{"compound": "reaction Ir(C2H4)2(Cp)* → Ir(C2H4)2* + (Cp)* on Ir(211) precovered with 7.7 NH per nm²", "system": "slab cell with a surface area of 1.82 nm²", "method": "RPBE//rev-vdW-DF2", "energy of the transition state relative to the gas-phase reactant [eV]": 2.83, "energy of the transition state less that on the clean surface, both relative to the gas [eV]": 5.16}
{"compound": "the reaction CH3CH2I* → CH2CH2I* + H* on Ru(0001) precovered with 1.3 dmbd per nm²", "system": "1.59 nm² cell, dmbd: 2,3-dimethylbutadiene", "method": "rev-vdW-DF2", "remark": "this method missed its lab check on clean surfaces' barriers; any barrier to entering the layer is left out; a reactant or product has no intact minimum; further bonds break past the saddle", "energy of the transition state relative to the gas-phase reactant [eV]": -1.15}
{"compound": "elementary step HCOOH* → HCO* + OH* over Rh(111) at a (Cp) precoverage of 1.3 per nm²", "system": "slab cell with a surface area of 1.57 nm²", "method": "RPBE//rev-vdW-DF2", "remark": "any barrier to entering the layer is left out", "energy of the transition state relative to the gas-phase reactant [eV]": 0.66}
{"compound": "H2O* → OH* + H* on Mo(110) already carrying 1.8 × 10¹⁴ CH2CHCHCH2/cm²", "system": "slab cell with a surface area of 1.12 nm²", "method": "rev-vdW-DF2", "remark": "this method missed its lab check on clean surfaces' barriers; the layer has a lower arrangement that the search missed; any barrier to entering the layer is left out", "energy of the transition state relative to the gas-phase reactant [eV]": -0.27}